Q: What does r2SCAN ΔSCF on r2SCAN+rVV10 geometries give for an I atom (bonded to 3 Co of the surface) of reacted HI (split into I (on Co) and H (on Co)) on pristine Co(0001) (θ = 1.19 nm⁻²) (remark: its lab check passed, but had no case like this; other products may be lower)?
A: The I 3d5/2 BE (vs. E_F, one-point calibration to experiment) is 619.59 eV.

Q: What does HSE06 ΔSCF on r2SCAN+rVV10 geometries give for an I atom (bonded to 2 La of the surface; accepting 2 H bonds from O) of reacted SiH2I2 (split into H2ISi (on O) and I (on La)) on hydroxylated hexagonal La2O3(0001) with a surface OH concentration of 10.0 × 10¹⁴ cm⁻² (θ = 0.83 nm⁻²) (remark: its lab check passed, but had no case like this; one of several forms of this termination; the surface is metastable, as it has a lower form; other products may be lower; a little less sure, as it converged slowly)?
A: The E_B(I 3d5/2) (adsorbate-free surface E_vac = 0, calibrated to one experimental line) is 622.53 eV.

Q: What does PBEsol ΔSCF on r2SCAN+rVV10 geometries give for an I atom (bonded to In of the surface) of reacted SiH2I2 (split into H2ISi (on As) and I (on In)) on bare In0.5Ga0.5As(110) (coverage 0.69 per nm²) (remark: its lab check passed, but had no case like this; the alloy is an ordered stand-in; other products may be lower)?
A: The E_B(I 3d5/2) (adsorbate-free surface E_vac = 0, calibrated to one experimental line) is 623.78 eV.

Task: estimate the r2SCAN ΔSCF on r2SCAN+rVV10 geometries result for an I atom (bonded to Ti of the surface) of reacted SiH2I2 (split into H2ISi (on O) and I (on Ti)) on hydroxylated anatase TiO2(001), with 4.7 terminal OH per nm² (coverage 0.78 per nm²) (remark: its lab check passed, but had no case like this; the real surface's full reconstruction is left out; other products may be lower).
Answer: E_B(I 3d5/2) (adsorbate-free surface E_vac = 0, calibrated to one experimental line) 624.14 eV

Task: estimate the r2SCAN ΔSCF on r2SCAN+rVV10 geometries result for an I atom (bonded to Si, and to Ga of the surface; one of 2 alike) of intact adsorbed SiH2I2 on pristine GaN(10-10) (θ = 1.01 nm⁻²) (remark: its lab check passed, but had no case like this; at best metastable, as a reacted form is lower).
Answer: E_B(I 3d5/2) (adsorbate-free surface E_vac = 0, calibrated to one experimental line) 626.43 eV

Task: estimate the PBEsol ΔSCF on r2SCAN+rVV10 geometries result for an I atom (bonded to Ti of the surface; one of 4 alike) of reacted SiI4 (split into Si (on Si and Ti) and 4 × I (on Ti)) on clean C54-TiSi2(001) (θ = 0.64 nm⁻²) (remark: its lab check passed, but had no case like this; the thin slab distorts; the surface is metastable, as it has a lower form; other products may be lower).
Answer: I 3d5/2 BE (vs. E_F, one-point calibration to experiment) 618.87 eV